DFT results

According to r²SCAN, HoVO3 (Pnma) has a ΔH<sub>f</sub> of -3.34 eV per atom.
According to r2SCAN+rVV10, CsPbSb (Imm2) has a ΔH<sub>f</sub> of -0.45 eV per atom.